Calculations on Ta2Pt2SiGe [Pm, #6] with r²SCAN yield a bulk elastic modulus of 203 GPa. Calculations on Sn3SSe5 [P31m, #157] with rev-vdW-DF2 yield a bulk elastic modulus of 33 GPa. Calculations on SrCaPtAl [R3m] with MACE-MPA-0 (machine-learned potential) yield a bulk elastic modulus of 27 GPa. Calculations on LiLa2NbO6 [P21/c, #14] with SevenNet-l3i5+D3(BJ) (machine-learned potential) yield a bulk elastic modulus of 103 GPa. Calculations on MgPbS2 [C2/m] with PBEsol yield a bulk elastic modulus of 65 GPa. With r²SCAN, we obtain for Co2Ag3Cu [P3m1, #156] a bulk elastic modulus of 132 GPa. Calculations on BaRuP [P4/nmm, #129] with r²SCAN yield a bulk elastic modulus of 39 GPa. With PET-OMat-S (machine-learned potential), we obtain for Hf3ZrBi2As2 [P3m1, #156] a bulk elastic modulus of 103 GPa. Calculations on K4Li2AlGaP4 [I222, #23] with PBEsol yield a bulk elastic modulus of 30 GPa. Calculations on Mg7Pt2Au2 [Imm2] with PET-MAD-S 1.6 (machine-learned potential) yield a bulk elastic modulus of 72 GPa. Calculations on K2CdPbO4 [P2/m, #10] with PBEsol yield a bulk elastic modulus of 83 GPa. With PET-MAD-S 1.6 (machine-learned potential), we obtain for Cs2LiSb [Cmcm] a bulk elastic modulus of 12 GPa.